{"formula": "Tl2Ni3Se4", "sg": "Fmmm", "case": "+2.4% shear strain between [010] and [100]", "xc": "PBEsol", "remark": "doubtful: it relaxed to a cell whose proportions differ from the given one's by over 8%", "E_strained − E_unstrained [meV per atom]": 0.606, "shear stress σ_s [GPa]": 0.391}
{"formula": "Zn₃CdO₄", "sg": "P4̄m2", "case": "biaxially strained by -2.25% in the (001) plane", "xc": "PBEsol", "E_strained − E_unstrained [meV per atom]": 3.580, "average in-plane stress (tensile positive) [GPa]": -1.992}
{"formula": "Al₃GaAs₄", "sg": "R3m", "case": "biaxially strained by -2% in the (0001) plane", "xc": "CHGNet 0.3.0 (machine-learned potential)", "E_strained − E_unstrained [meV per atom]": 3.071, "average in-plane stress (tensile positive) [GPa]": -0.859}
{"formula": "TaLu₂YO₇", "sg": "Cmcm", "case": "biaxially strained by +1.5% in the (001) plane", "xc": "SevenNet-0 (machine-learned potential)", "E_strained − E_unstrained [meV per atom]": 5.026, "average in-plane stress (tensile positive) [GPa]": 4.080}
{"formula": "Nb₂La₂BaO₉", "sg": "I4/mmm", "case": "ε_[100] = +1%, uniaxial", "xc": "PET-MAD-S 1.6+D3(BJ) (machine-learned potential)", "E_strained − E_unstrained [meV per atom]": 0.985, "uniaxial normal stress (compression negative) [GPa]": 2.269}
{"formula": "Hf4MoWPb2", "sg": "P4/mmm", "case": "+2% biaxial strain in the (100) plane", "xc": "MACE-MPA-0 (machine-learned potential)", "E_strained − E_unstrained [meV per atom]": 6.699, "average in-plane stress (tensile positive) [GPa]": 2.463}
{"formula": "Sr3Mg2Ag2Bi4", "sg": "P-3m1", "case": "-2.4% biaxial strain in the (0001) plane", "xc": "PET-OMat-S (machine-learned potential)", "E_strained − E_unstrained [meV per atom]": 10.48, "average in-plane stress (tensile positive) [GPa]": -2.243}
{"formula": "K2NiF4-type calcium orthogermanate", "sg": "I4/mmm", "case": "ε_[110] = +1.5%, uniaxial", "xc": "mBEEF", "E_strained − E_unstrained [meV per atom]": 1.524, "uniaxial normal stress (compression negative) [GPa]": 3.397}
{"formula": "AlInCaSe₄", "sg": "I4̄", "case": "biaxially strained by -2% in the (100) plane", "xc": "OFR2", "E_strained − E_unstrained [meV per atom]": 4.002, "average in-plane stress (tensile positive) [GPa]": -1.095}
{"formula": "Cu₃Ag₅", "sg": "Amm2", "case": "ε_[010] = -0.8%, uniaxial", "xc": "r2SCAN", "remark": "doubtful", "E_strained − E_unstrained [meV per atom]": 0.369}
{"formula": "Cu₆Ba₃SiGe₂", "sg": "C2/m", "case": "biaxially strained by +2.25% in the (001) plane", "xc": "r2SCAN", "remark": "doubtful", "E_strained − E_unstrained [meV per atom]": 12.33}
{"formula": "wurtzite CdS", "sg": "P63mc", "case": "+4.5% shear strain between [0001] and [11-20]", "xc": "PBEsol", "E_strained − E_unstrained [meV per atom]": 2.352, "shear stress σ_s [GPa]": 0.671}